Simulation summary

| crystal | system | functional | remark | result |
|---|---|---|---|---|
| hydroxylated (-111) surface of monoclinic HfO2 with 2.3 terminal and 2.3 bridging OH groups per nm² | C atom (in C16H41HfN4; bonded to 2 H, N and C; C-N 1.48 Å, C-C 1.52 Å; one of 3 alike) of reacted Hf(NEt2)4 (turned into C16H41HfN4 (with H from the slab, on O)), surface concentration Γ = 0.57 nm⁻² | PBEsol ΔSCF on r2SCAN+rVV10 geometries | its lab check passed, but had no case like this; other products may be lower | core-level C 1s binding energy (from the vacuum level of the adsorbate-free surface, calibrated to one measured line) 290.54 eV |
| surface-hydroxylated anatase TiO2(001) (4.7 OH_t/nm²) | C atom (bonded to 3 H and C; C-C 1.49 Å) of intact adsorbed acetylacetone (enol), surface concentration Γ = 0.78 nm⁻² | HSE06 ΔSCF on r2SCAN+rVV10 geometries | the real surface's full reconstruction is left out | core-level C 1s binding energy (from the vacuum level of the adsorbate-free surface, calibrated to one measured line) 290.53 eV |
| Mo(110), with half a layer of O in threefold hollows (2×1) | C atom (bonded to 2 F, and to 2 Mo of the surface) of intact adsorbed CF2, coverage 0.89 per nm² | RPBE ΔSCF on r2SCAN+rVV10 geometries | its lab check passed, but had no case like this | core-level C 1s binding energy (from the Fermi level, calibrated to one measured line) 286.03 eV |
| pristine (0001) facet of hexagonal-phase La2O3 | C atom (bonded to O and 2 C) of intact adsorbed acetylacetone (enol), surface concentration Γ = 0.83 nm⁻² | r2SCAN ΔSCF on r2SCAN+rVV10 geometries | its lab check passed, but had no case like this; at best metastable, as a reacted form is lower; a little less sure, as it converged slowly | core-level C 1s binding energy (from the vacuum level of the adsorbate-free surface, calibrated to one measured line) 290.88 eV |
| bare Ta(110) surface | C atom (in C14H17Ru; bonded to H, 2 C and Ru, and to Ta of the surface) of reacted Ru(EtCp)2 (split into C14H17Ru (on Ta) and H (on Ta)), surface concentration Γ = 0.81 nm⁻² | PBEsol ΔSCF on r2SCAN+rVV10 geometries | its lab check passed, but had no case like this; other products may be lower | core-level C 1s binding energy (from the Fermi level, calibrated to one measured line) 284.81 eV |
| 0.25 ML O(hcp)/Ru(0001)-(2×2) | C atom (bonded to 3 H and Si) of intact adsorbed SiMeCl3, surface concentration Γ = 0.99 nm⁻² | r2SCAN ΔSCF on r2SCAN+rVV10 geometries | its lab check passed, but had no case like this; at best metastable, as a reacted form is lower | core-level C 1s binding energy (from the Fermi level, calibrated to one measured line) 284.75 eV |
| H-terminated Si(100)-(2×1) (one H per dimer atom) | C atom (in C5H7NiO2; bonded to 3 H and C; one of 2 alike) of the adsorbed product of the step Si-H* + Ni(acac)2 → Si-Ni(acac)* + Hacac, surface concentration Γ = 0.85 nm⁻² | HSE06 ΔSCF on r2SCAN+rVV10 geometries | its lab check passed, but had no case like this; the product may have lower forms | core-level C 1s binding energy (from the vacuum level of the adsorbate-free surface, calibrated to one measured line) 289.78 eV |
| (101) surface of α-cristobalite SiO2 with a single-silanol density of 4.9 nm⁻² | C atom (in C6H17N3Zr; bonded to 3 H and N; one of 5 alike) of the adsorbed product of the step O-Zr(NMe2)3* + H → O-Zr(NMe2)2(NMeCH2)* + H2 (earlier: Zr(NMe2)4 binds at O-H and loses NMe2 as HNMe2), surface concentration Γ = 0.61 nm⁻² | HSE06 ΔSCF on r2SCAN+rVV10 geometries | its lab check passed, but had no case like this; the product may have lower forms | core-level C 1s binding energy (from the vacuum level of the adsorbate-free surface, calibrated to one measured line) 290.78 eV |
| pristine (0001) facet of β-phase Si3N4 | C atom (bonded to 2 O, and to N of the surface) of intact adsorbed CO2, surface concentration Γ = 0.67 nm⁻² | PBEsol ΔSCF on r2SCAN+rVV10 geometries | its lab check passed, but had no case like this; the surface is metastable, as it has a lower form; less sure, as electrons probably drifted into a level that the hole pulls down | core-level C 1s binding energy (from the vacuum level of the adsorbate-free surface, calibrated to one measured line) 295.39 eV |
| pristine (010) facet of β-phase Ga2O3 | C atom (bonded to O and 2 C, and to O of the surface) of intact adsorbed acetylacetone (enol), surface concentration Γ = 0.73 nm⁻² | r2SCAN ΔSCF on r2SCAN+rVV10 geometries | its lab check passed, but had no case like this; the surface is metastable, as it has a lower form; at best metastable, as a reacted form is lower; a bond of the surface opens | core-level C 1s binding energy (from the vacuum level of the adsorbate-free surface, calibrated to one measured line) 293.19 eV |